r2SCAN on HSE06 geometries run on monoclinic ZrO2 (space group P21/c), vacancy of O next to interstitial H, charge -2, spin 1/2, on the O site with 4 Zr at a mean 2.21 Å, about C1 symmetry, nucleus: H with 2 Zr at 1.98 to 2.07 Å and 1 O at 2.27 Å, part of the defect, 3.49 Å from the atom with the most spin finished: ¹H Fermi contact coupling = 4.69 MHz, T(¹H) (A∥ = A_iso + 2T) = 1.70 MHz, N↑ − N↓ in the atom's Voronoi cell = 0.015 electrons
transition-state theory on rev-vdW-DF2//r2SCAN+rVV10 run on clean (001) surface of C54-type TiSi2, MoO2Br2 adsorbed, 1.57 nm² periodic slab model (remark: not checked against measurements; includes a rearrangement of the surface; the slab has a lower form) finished: activation energy of non-dissociative desorption at 250 °C (Arrhenius) = 5.38 eV, log10 k_des (k_des in s⁻¹) for desorption of the intact molecule at 150 °C = -44.8, log10 k_des (k_des in s⁻¹) for desorption of the intact molecule at 250 °C = -32.5, log10 k_des (k_des in s⁻¹) for desorption of the intact molecule at 350 °C = -24.2, log10 k_des (k_des in s⁻¹) for desorption of the intact molecule at 450 °C = -18.2